1. GaAl3N2Sb2 (space group P3m1): HSE average DOS within approximately ±0.2 eV of the Fermi level 0.183 states/eV per atom
2. Ru₂Ir₃Ag (space group P4/mmm, no. 123): GGA-PBEsol average DOS within approximately ±0.2 eV of the Fermi level 0.815 states/eV per atom, G_H 158.7 GPa, Young's modulus E in the Hill approximation 403.0 GPa, stiffness matrix element C11 617.0 GPa, stiffness matrix element C12 110.5 GPa, stiffness matrix element C13 194.8 GPa
3. Co₂PtNiAlSi (space group I2₁2₁2₁, no. 24), -1% equibiaxial strain in (100): r²SCAN maximum first-shell Al–neighbour separation r_max 2.432 Å, lattice strain Δd/d_0 of the (100) planes 1.008 %
4. AgGaSe2 (space group P-4m2): r²SCAN lattice constant a 3.953 Å, unit-cell edge length c 6.351 Å, density 5.614 g cm⁻³, mean nearest-neighbour distance 2.488 Å, shortest Ag–X distance (X in the first shell) 2.638 Å, maximum first-shell Ag–neighbour separation r_max 2.638 Å [expt.: AgGaSe2 (chalcopyrite, I-42d): density 5.84 g/cm³ (X-ray)]